Task: estimate the r2SCAN+rVV10+SOC result for a silicon dopant on an antimony site (Si_Sb) in RhSbZn [F-43m, no. 216] (1 in 8).
Answer: near-Fermi-level density of states (DOS, window half-width ≈ 0.4 eV) 0.501 states/eV per atom

Q: What does DFT (r2SCAN) give for a cadmium dopant on an indium site (Cd_In) (12-fold site) in In5LaMn [P4/mmm, no. 123] (1 in 20)?
A: The near-Fermi-level density of states (DOS, window half-width ≈ 0.4 eV) is 0.496 states/eV per atom, the spin polarisation of the electronic states near the Fermi level is -13.56 %, the net magnetic moment of the simulation cell (spin only) is 14.01 μB and the maximum site-projected spin moment is 3.913 μB.

Task: estimate the MS0 result for Mg3IrCu2 [P-3m1].
Answer: near-Fermi-level density of states (DOS, window half-width ≈ 0.4 eV) 0.332 states/eV per atom

Q: What does DFT (PBEsol) give for FeNb6Ru [Pm-3, no. 200]?
A: The near-Fermi-level density of states (DOS, window half-width ≈ 0.4 eV) is 0.848 states/eV per atom.